Calculated properties

Calculations on CuLaS2 (P3m1, No. 156) with HISS yield a lowest zone-center optical phonon frequency (negative if imaginary) of 29.87 cm^-1.
With PET-OMAD-S+D3(BJ) (machine-learned potential), we obtain for Ga7P2As3Sb2 (R3m) a second-order elastic constant C44 of 31.55 GPa, a Poisson's ratio (Hill) of 0.277, an empirically estimated Vickers hardness of 5.349 GPa, a longitudinal acoustic velocity (polycrystalline average) of 4.652 km s⁻¹, a speed of sound (shear waves, polycrystal) of 2.582 km s⁻¹ and a Debye temperature from elastic constants of 302.2 K.